Simulation summary

MACE-MPA-0 (machine-learned potential) predicts that the neutral V_Si defect (site 1 of 7) in C₄Ge₅Si₇ [P1, no. 1] (32-atom cell, from the pure elements) (remark: doubtful: a label or description may not fit the structure that was computed) has a formation energy of -0.16 eV.

LAK gives the neutral Mg_Zn defect (site 5 of 5) in MgS₂Se₄Zn₅ [Cm, no. 8] (24-atom cell, from the pure elements) (remark: doubtful: it includes the strain energy of another functional's geometry) a formation energy of -0.90 eV.

HSE06 predicts that a neutral In vacancy in PdCu2In [P4/mmm] (32-atom cell, from the pure elements) (remark: doubtful: it includes the strain energy of another functional's geometry) has a formation energy of 1.55 eV.

PBEsol gives the neutral V_Sc defect (site 1 of 2) in NbO₈Sc₂Ta [C2, no. 5] (24-atom cell, from the pure elements) a formation energy of 14.05 eV.

mBEEF gives the neutral Li_Bi defect in BiLiSe₄Sn₂ [P2/m, no. 10] (32-atom cell, from the pure elements) (remark: doubtful: it includes the strain energy of another functional's geometry) a formation energy of -1.38 eV.

r2SCAN+SOC gives the neutral V_Nb defect in InNb [I4/mmm, no. 139] (24-atom cell, Nb-rich) (remark: doubtful: it includes the strain energy of another functional's geometry) a formation energy of 1.67 eV.

AM05 gives the neutral Ni_Mg defect in HfMgNi₄ [F-43m, no. 216] (24-atom cell, from the pure elements) (remark: doubtful: it includes the strain energy of another functional's geometry) a formation energy of -0.01 eV.

HSE06 predicts that the neutral V_Si defect (site 1 of 8) in NiSi₈Ti₅Zr₂ [Pm, no. 6] (32-atom cell, from the pure elements) (remark: doubtful: it includes the strain energy of another functional's geometry) has a formation energy of 1.80 eV.

r²SCAN predicts that the neutral Sc_Ni defect (4-fold site) in Ni₆P₄Sc [P-6m2, no. 187] (33-atom cell, from the pure elements) has a formation energy of 0.91 eV.

PBEsol gives the neutral Cu_Pt defect (site 1 of 4) in CuPt₈Y₃ [Cm, no. 8] (36-atom cell, from the pure elements) a formation energy of 0.52 eV.

PBEsol predicts that a neutral Si-on-Ge antisite in GeSiN2O [Pmm2] (40-atom cell, from the pure elements) (remark: doubtful: the cell isn't fully relaxed) has a formation energy of -2.78 eV.

vdW-DF3-opt1 gives the neutral V_Cd defect (site 6 of 6) in Cd₃STe₂ [P3m1, no. 156] (48-atom cell, from the pure elements) (remark: doubtful: it includes the strain energy of another functional's geometry) a formation energy of 2.60 eV.

HSE06 gives the neutral Sbᵢ defect in Ga₇InPSb₇ [Cm, no. 8] (32-atom cell, from the pure elements) (remark: doubtful: it includes the strain energy of another functional's geometry) a formation energy of 3.37 eV.

r²SCAN gives the neutral V_Na defect (site 2 of 2) in GeHfNa₂Se₄ [P2/m, no. 10] (32-atom cell, from the pure elements) a formation energy of 2.09 eV.

r2SCAN+SOC gives the neutral V_S defect (site 1 of 2) in a sheet of Pt₂SSe₃ (36-atom cell, from the pure elements) (remark: doubtful: it includes the strain energy of another functional's geometry) a formation energy of 2.12 eV.

PBEsol gives the neutral Mg_Rh defect in In₂MgRh [Cmcm, no. 63] (24-atom cell, from the pure elements) a formation energy of 1.60 eV.